Computed values

compound & symmetry & case & theory & remark & result \\
\hline
orthorhombic Ba$_3$O$_8$Tb$_2$ & Cmce & - & r2SCAN meta-GGA & - & density 6.50 g/cm³; energy above competing phases 120 meV/atom \\
cubic Zn$_3$Zr & Pm$\bar{3}$m & (311) facet & r2SCAN meta-GGA & perhaps lowered by a distortion & surface energy 1.58 J/m2 \\
monoclinic BNOSr & P2$_1$/c & - & HSE06 hybrid DFT & - & energy of formation -2.04 eV/atom \\
cubic InO$_6$Tl$_3$ & Ia$\bar{3}$ & - & HSE06 hybrid DFT & - & calculated least direct gap 0.79 eV \\
orthorhombic B$_3$NbW$_2$ & Cmcm & - & r2SCAN meta-GGA & - & bulk modulus 329 GPa \\
rhombohedral Ca$_3$MoO$_6$ & R$\bar{3}$ & - & r2SCAN meta-GGA & - & density 3.76 g/cm³; energy above competing phases -1 meV/atom; cohesive energy 5.83 eV/atom \\
cubic IrSb$_2$ & Pa$\bar{3}$ & (110) facet & r²SCAN+rVV10 & - & surface energy 1.30 J/m2 \\
Ba2Ti3TaAs4O2 & Cmmm & - & r2SCAN meta-GGA & - & net moment 0.00 μB/atom \\